First-principles data

compound, space group, case, theory, remark, result
methylated a-SiO₂ (SiOCH model) with 2.8 Si-CH₃ and 1.4 OH per nm², -, "reaction Ru(tmm)(CO)3 → Ru(tmm)(CO)2* + CO (Ru(tmm)(CO)3 = tricarbonyl(trimethylenemethane)ruthenium) at a full inhibitor layer of acetic acid (bound by AcOH + OH* → C2H3O2* + H2O; 0.7 per nm²), 1.45 nm² surface unit cell, gas-phase pressure of 10 Pa", transition-state theory on optB88-vdW//r2SCAN+rVV10, not checked against measurements; an unconfirmed saddle; one patch of a glass that a learned potential made; the slab may have a lower form; with estimated vibrations, "Arrhenius activation energy referenced to the adsorbed state at 250 °C 1.63 eV; common logarithm of the forward reaction rate coefficient (per second, from the adsorbed state) at 250 °C -2.6; log10 of the backward rate constant (s⁻¹) at 250 °C 10.1; log10 of the probability of reaction per gas-surface collision at 250 °C -14.7"
polar orthorhombic (Pca21) Hf0.5Zr0.5O2 with Y on 6.25% of the cation sites and Ta on 6.25% of the cation sites, -, "(001) film at 0% biaxial strain, one quasi-random Hf14Zr14Y2Ta2O64 cell, single domain, axis 1 the long one and 3 along the polarization as counted from fluorite", DFT (PBEsol), not checked against measurements, elastic stiffness C44 84 GPa; elastic stiffness C55 85 GPa; elastic stiffness C66 123 GPa
beta-Ga₂O₃, C2/m, Ga_tet site, hybrid DFT (HSE06), -, shortest Ga–O distance around Ga (×3) 1.84 Å; stretching force constant between gallium and each of its 3 nearest oxygen atoms 12.8 eV/Å²; separation between gallium and its 4th closest neighboring oxygen atom 1.87 Å; spring constant along the line from gallium to the 4th closest oxygen atom 9.9 eV/Å²
"thermal ALD of CoAl on Al/Co-terminated CoAl(110) from Co(CO)3(NO), then Al(N(CH3)2)3, then H2", -, "doses: 10 Pa for 2 s then 100 Pa for 10 s then 100 Pa for 10 s, with 5 s purges", a mean-field microkinetic model on optB88-vdW//rev-vdW-DF2 (worse than guessing on published processes), "this model missed its lab check; growth from the precursor alone may be false; the model has no sink for the precursor's carbon, so any that stays limits growth; saturation is unsure, as dense layers rebuild the surface; no growth of CoAl, with solid AlN favoured; that may be false, as this functional puts deposition too far uphill", net areal density of Al atoms added per cycle at 100 °C 0.00 atoms/nm²; net areal density of Co atoms added per cycle at 100 °C 0.00 atoms/nm²
zincblende GaP, F4̄3m, "Zn-on-Ga substitution neighboring H in an interstitial position (Zn_Ga–Hᵢ), charge 0, C3v symmetry, local vibrational mode: the 3rd highest of 4, 2-fold degenerate, in a phonon gap", DFT (r2SCAN), "its lab check passed, but had no case like this; less sure, as it changed much in a smaller cell", harmonic vibrational wavenumber 320 cm-1
"bare WC(0001), ending in W", -, "reaction MoCl5 → MoCl4* + Cl* at a full inhibitor layer of aniline (bound by aniline → C6H6N* + ½ H2; 3.4 per nm²), less one molecule per cell,, in-plane cell area 0.88 nm²", rev-vdW-DF2//r2SCAN+rVV10, "not checked against measurements; from a constrained structure, not a true saddle; the true top may be higher", TS energy relative to separated reactants -3.02 eV; reaction barrier from the adsorbed state 0.45 eV
a-InGaZnO₄ cooled at a rate of 270 × 10¹² K/s, -, "O atom (bonded to 2 In, 1 Ga and 1 Zn; to 2 In and 1 Ga without the defect; 3.74 Å from the defect) at interstitial H (charge +1; as a hydroxyl; nearest metals Zn at 2.3 Å, Zn at 2.4 Å, Ga at 2.5 Å, Ga at 2.8 Å and In at 3.2 Å)", HSE06 on r2SCAN geometries, such values missed their lab check; a learned potential made the glass, ¹⁷O QCC (C_Q) 5.09 MHz
monoclinic ZrO2, P21/c, "S on O's site, on the O site with 3 Zr neighbours at a mean 2.09 Å, net spin 1 μB at charge +1 and 0 μB at charge 0", hybrid DFT (HSE06), it has rearranged away from the named sites; one charge is never the lowest (negative U); the host also self-traps holes; such values missed their lab check, "PL FWHM (0 K, hole capture, initial charge 0) 0.45 eV"